Calculated properties

| crystal | symmetry | system | functional | remark | result |
|---|---|---|---|---|---|
| HfTi$_2$GeO$_8$ | #35 | - | r2SCAN meta-GGA | - | formation energy -3.01 eV per atom |
| Hf$_2$RuN$_3$ | #71 | - | DFT (PBEsol) | - | bulk modulus 290 GPa |
| AgTi$_5$ | #187 | - | r2SCAN meta-GGA | doubtful | resistivity times mean free path, ρλ (along c) 57.06 10⁻¹⁶ Ω m² |
| SrScPt$_2$Ga$_2$ | #164 | - | DFT (PBEsol) | - | formation energy -0.96 eV per atom |
| LaCeIr$_2$Ga$_6$ | #38 | (001)-plane biaxial strain: +1% | r2SCAN meta-GGA | - | volume 19.6 Å³ per atom |
| TaCo | #221 | - | r2SCAN meta-GGA | not the ground state | volume 14.5 Å³ per atom |
| CoTe | #194 | constrained to the CrTe lattice | DFT-LDA | - | net magnetic moment 0.53 μB per atom |
| SrCaCu$_2$Si$_2$ | #99 | - | DFT (PBEsol) | - | elastic constant C33 58.40 GPa; elastic constant C44 35.18 GPa; Drude plasma energy (mean over directions) 4.210 eV; Drude plasma energy (in the basal plane) 4.965 eV; Drude plasma energy (along c) 1.968 eV; resistivity times mean free path, ρλ (mean over directions) 15.74 10⁻¹⁶ Ω m² |
| TiWIr$_6$ | #123 | - | r2SCAN+rVV10 | - | volume 14.3 Å³ per atom |
| TiPt$_4$Al | #65 | (001)-plane biaxial strain: +3% | HSE06 hybrid DFT | - | lowest optical phonon at the zone centre (negative if imaginary) 51.05 cm⁻¹ |
| BaCaSe$_2$ | #194 | - | HSE06 hybrid DFT | - | formation energy -2.20 eV per atom |
| In$_4$As$_3$Sb | #156 | - | r2SCAN meta-GGA | - | volume 30.2 Å³ per atom |
| Te4Sb3AsI4 | Cm | - | DFT-LDA | - | lowest optical phonon at the zone centre (negative if imaginary) 41.42 cm⁻¹ |
| La$_4$P$_3$Se | #139 | constrained to the Y$_4$P$_3$Se lattice | r2SCAN meta-GGA | - | resistivity at 300 K 18.6 μΩ cm |
| Li$_2$O | #136 | (001)-plane biaxial strain: +1% | r2SCAN meta-GGA | - | energy relative to the unstrained cell 0.446 meV/atom; mean in-plane stress, positive in tension 1.532 GPa |
| BaNi$_2$Si$_2$ | #12 | - | r2SCAN meta-GGA | - | formation energy -0.59 eV per atom |